Simulation summary

Q: What does r²SCAN give for the (1 1 0) surface of Th$_{2}$Ag (space group I4/mcm, #140) (terminated by half a layer of Th over 2 Th)?
A: The vacuum work function is 3.12 eV.

Q: What does r²SCAN give for the (1 1 0) surface of HfZr$_{4}$TiSi$_{4}$ (space group P4/m, #83) (terminated by Si over Zr$_{2}$Si$_{2}$)?
A: The vacuum work function is 4.53 eV.

Task: estimate the r²SCAN result for the (0 0 1) surface of CuAg$_{5}$ (space group P4/mmm, #123) (terminated by Ag over Ag, Ag, Ag and Cu).
Answer: vacuum work function 4.23 eV

Task: estimate the r²SCAN result for the (0 0 1) surface of Ca$_{2}$BiPtO$_{6}$ (space group P2$_{1}$/c, #14) (terminated by O over 2 Ca).
Answer: vacuum work function 3.45 eV

Q: What does r2SCAN+rVV10 give for the (110) surface of Cs9GaO4 (space group I4/mcm) (ending in half a plane of Cs over Cs)?
A: The vacuum work function is 1.93 eV.

Task: estimate the r2SCAN+rVV10 result for the (1 0 5) surface of BaMnSb$_{2}$ (space group I4/mmm, #139) (terminated by half a layer of Sb over Mn).
Answer: vacuum work function 3.38 eV

Task: estimate the r²SCAN result for the (0 0 1) surface of Sc$_{4}$GeAs$_{2}$Se (space group P2/m, #10) (terminated by half a layer of AsSe over 2 Sc).
Answer: vacuum work function 5.28 eV

Q: What does r²SCAN give for the (0 1 0) surface of orthorhombic osmium diboride (space group Pmmn, #59) (terminated by B over B)?
A: The vacuum work function is 4.62 eV.

Task: estimate the r²SCAN result for the (10-11) surface of Sr14Al8Ge3 (space group R-3) (ending in Sr2Al (out of Sr3Al2) over Al).
Answer: vacuum work function 2.79 eV

Task: estimate the r²SCAN result for the (0 0 1) surface of LaPt$_{2}$Cu$_{3}$ (space group Cmmm, #65) (terminated by half a layer of LaCu$_{2}$ over Pt$_{2}$Cu).
Answer: vacuum work function 3.42 eV

Q: What does r²SCAN give for the (110) surface of Sc6In2O (space group Fm-3m) (ending in half a plane of Sc over Sc2In2O)?
A: The vacuum work function is 3.43 eV.

Q: What does r²SCAN give for the (0 0 1) surface of Y$_{4}$Ag$_{3}$Au (space group P4/mmm, #123) (terminated by Y over Au)?
A: The vacuum work function is 3.41 eV.

Q: What does r²SCAN give for the (1 3 1) surface of FePt$_{2}$ (space group Cmcm, #63) (terminated by FePt$_{2}$ over FePt$_{2}$)?
A: The vacuum work function is 5.21 eV.

Task: estimate the r²SCAN result for the (0 0 1) surface of Sc$_{4}$PSe$_{2}$S (space group P2/m, #10) (terminated by half a layer of Se over 2 Sc).
Answer: vacuum work function 4.65 eV

Task: estimate the r²SCAN result for the (1 1 0) surface of HoAuPb (space group F$\bar{4}$3m, #216) (terminated by HoAuPb over HoAuPb).
Answer: vacuum work function 3.91 eV

Q: What does r²SCAN give for the (0 0 1) surface of Co$_{3}$ZnGa$_{2}$ (space group P4/mmm, #123) (terminated by Zn over Co)?
A: The vacuum work function is 3.65 eV.